Simulation summary

1. Co₄MnSc₃ (space group Im3̄m): DFT-r2SCAN density ρ 6.19 g cm⁻³, E_coh per atom 4.51 eV/atom, electronic density of states at the Fermi level N(EF) 0.493 per eV per atom
2. MnSiTe₂ (space group Pmn2₁): r2SCAN+rVV10 density ρ 5.11 g cm⁻³, ΔE vs. competing phases 187 meV atom⁻¹, E_coh per atom 3.46 eV/atom, electronic density of states at the Fermi level N(EF) 0.05 per eV per atom
3. B-tantala: DFT-PBE density ρ 8.46 g cm⁻³, E_coh per atom 7.38 eV/atom; vs experimental value: Ta2O5 (rhombic): cohesive energy 7.1745 eV per atom (0 K); Ta2O5 (α (tetragonal)): density 8.37 g/cm³ (296 K)
4. CeTl (space group Cmcm): DFT-r2SCAN density ρ 8.89 g cm⁻³, ΔE vs. competing phases 9 meV atom⁻¹, E_coh per atom 3.45 eV/atom, electronic density of states at the Fermi level N(EF) 0.83 per eV per atom
5. BiMg₄Pd₃ (space group R3̄m): DFT-r2SCAN density ρ 6.73 g cm⁻³, ΔE vs. competing phases 43 meV atom⁻¹, E_coh per atom 3.24 eV/atom, electronic density of states at the Fermi level N(EF) 0.29 per eV per atom
6. ErKTe₂ (space group R3̄m): rev-vdW-DF2 density ρ 5.56 g cm⁻³
7. F₃HgK (space group R3̄c): DFT-r2SCAN density ρ 5.68 g cm⁻³, ΔE vs. competing phases 16 meV atom⁻¹, E_coh per atom 2.95 eV/atom
8. BrIrTe (space group Pmmn): optB86b-vdW density ρ 8.62 g cm⁻³, ΔE vs. competing phases 46 meV atom⁻¹